Calculated properties

Al6 S1 Se3 Te2, two-dimensional crystal by HSE06+D3(BJ) (remark: doubtful) -> CBM depth below vacuum 3.5 eV
(101) tetragonal ordered Ca2Si0.5Ge0.5 surface (P4/mmm), 12.3 Å thin film by DFT (PBEsol) -> CBM depth below vacuum 2.2 eV
(110) tetragonal silver indium selenide surface, 6.6 Å thin film by DFT-LDA -> CBM depth below vacuum 4.6 eV
(010) monoclinic Sb2 Se5 Sn2 surface (Cm), 11.8 Å thin film by DFT (PBE) -> CBM depth below vacuum 3.8 eV